First-principles data

We ran r²SCAN on cubic Rh2Si in Fm-3m, cubic and found that its absorption cross section per particle volume (C_abs/V) for a small sphere immersed in water, 400 to 700 nm is 27 μm²/μm³ and its absorption cross section per particle volume (C_abs/V) for a small sphere immersed in water, 700 to 1350 nm is 4.0 μm²/μm³.

When tetragonal Ba2PdIn7 in P-4m2, tetragonal is calculated with r²SCAN, the ρλ product along the least favorable axis is 38.8 ×10⁻¹⁶ Ω m².

When orthorhombic LaAu5Ga3 in Cmcm, orthorhombic is calculated with r²SCAN, the ρλ product along the least favorable axis is 28.1 ×10⁻¹⁶ Ω m².

We ran r²SCAN on tetragonal Ca4ScS5 in I4/mmm, tetragonal and found that its scandium electric field gradient (V_zz) is -2.35 ×10²¹ V/m², its asymmetry parameter of the electric field gradient at Sc is 0.00, its magnitude of the Sc quadrupole coupling constant is 12.5 MHz and its highest NQR transition frequency for Sc is 2.67 MHz.

When orthorhombic Ta5Ru6Pd in Immm, orthorhombic is calculated with r²SCAN, the Ta–Ru nearest-neighbor distance is 2.62 Å and the Ru–Pd nearest-neighbor distance is 2.83 Å.

We ran r²SCAN on rhombohedral Y3Fe6CoNi2 in R-3m, rhombohedral and found that its mean net atomic charge of Y from Bader analysis is 1.51 e, its mean net atomic charge of Fe from Bader analysis is -0.37 e, its mean net atomic charge of Co from Bader analysis is -0.93 e and its mean net atomic charge of Ni from Bader analysis is -0.70 e.

When orthorhombic BaAg2TiS4 in I222, orthorhombic is calculated with r²SCAN, the stiffness matrix element C11 is 79.3 GPa, the stiffness matrix element C12 is 37.2 GPa, the stiffness matrix element C13 is 31.2 GPa, the stiffness matrix element C22 is 51.4 GPa, the stiffness matrix element C23 is 25.3 GPa and the stiffness matrix element C33 is 60.6 GPa.

We ran r²SCAN+U+rVV10 on rhombohedral KNa2VBr6 in R3, rhombohedral and found that its spontaneous magnetization is 0.078 T.

When rhombohedral CoFe2(PO4)3 in R-3c, rhombohedral is calculated with r²SCAN+U, the density-of-states mass of conduction electrons is 11 m₀, the effective density of states in the conduction band at 300 K is 9.3e+20 cm⁻³, the E(next same-spin CB) − E(lowest CB) is 0.13 eV, the effective mass of holes is 4.1 m₀, the hole DOS mass m_dh is 6.3 m₀ and the N_V (300 K) is 4e+20 cm⁻³.

We ran r²SCAN on trigonal Ti3GeCN in P-3m1, trigonal and found that its modulus of elasticity in shear is 131 GPa, its modulus of elasticity in tension is 321 GPa, its Poisson ratio (ν) is 0.23, its volumetric mass density is 5.62 g/cm^3, its bulk modulus is 197 GPa and its universal elastic anisotropy index is 0.07.

We ran r²SCAN on CuB2O4 in I-42d and found that its magnetic moment is 0.10 μ_B/atom.

We ran r²SCAN+rVV10 on monoclinic Na2TlGa3I6 in C2/m, monoclinic and found that its sodium electric field gradient (V_zz) is -0.20 ×10²¹ V/m², its asymmetry parameter of the electric field gradient at Na is 0.07, its magnitude of the Na quadrupole coupling constant is 0.513 MHz, its highest NQR transition frequency for Na is 0.256 MHz, its thallium electric field gradient (V_zz) is 4.85 ×10²¹ V/m² and its asymmetry parameter of the electric field gradient at Tl is 0.65.